First-principles data

- ThCr2Si2-type SmIr₂Si₂: DFT-r2SCAN (remark: without LO-TO splitting) highest optical phonon frequency at Γ 454 cm-1
- ZrGeSb (space group P4/nmm): PBEsol + spin-orbit coupling a-axis resistivity at 300 K 16 μΩ·cm, electrical resistivity along the c axis at 300 K 66 μΩ·cm
- Sr2SeS (space group R-3m): r2SCAN+rVV10 and r2SCAN dimensionless Fröhlich coupling strength for electrons 1.73, binding energy of the electron polaron 54 meV, effective mass of the electron polaron 0.58 mₑ, hole Fröhlich coupling constant 2.20, binding energy of the hole polaron 70 meV, polaron mass for holes 1.2 mₑ
- Bi₆SiTe₁₀ (space group R3̄m): r2SCAN+rVV10 convex hull distance ΔE_hull 53 meV/atom, crystal binding energy relative to isolated atoms 2.86 eV/atom, density ρ 7.42 g cm⁻³, formation energy per atom including spin-orbit coupling -0.132 eV/atom